DFT (PBEsol) predicts that a (11-20)-oriented surface of SiGe (space group R-3m, rhombohedral) (9.9 Å film, hydrogen-capped) has an ionization energy of 4.53 eV. DFT (PBEsol) predicts that a (11-20)-oriented surface of Ga2S3 (gallium(III) sulfide) (space group R-3, rhombohedral) (6.2 Å film) (remark: doubtful: the cells may differ in a second way, such as a distortion that only some of them made, so their differences needn't come from the stated change) has an ionization energy of 6.23 eV.